crystal  system  theory  remark  log10 of the equilibrium fractional coverage of the molecular (non-dissociated) precursor state at 250 °C, ignoring its reactions
amorphous SiO$_2$ with 4.1×10¹⁴ OH/cm²  bis(cyclopentadienyl)dihydridomolybdenum adsorbed, 1.45 nm² supercell, gas pressure 10 Pa  transition-state theory on optB88-vdW//r2SCAN+rVV10  not checked against measurements; one patch of a glass that a learned potential made; the slab has a lower form  -0.8